CF on Ru(0001) with 3.9 preadsorbed O atoms per nm², 1.02 nm² surface supercell | rev-vdW-DF2 (remark: this method missed its lab check on clean surfaces) | formation energy (against CH4(g), HF(g) and H2(g)) 1.63 eV | change in adsorption energy from the clean surface (positive if weaker) 0.59 eV
Mo adatom on F-precovered, Si-terminated Mo3Si(110) (5.9 F/nm²), 1.35 nm² surface supercell | rev-vdW-DF2 (remark: this method missed its lab check on clean surfaces) | formation energy (against Mo(s)) 1.33 eV | change in adsorption energy from the clean surface (positive if weaker) 0.14 eV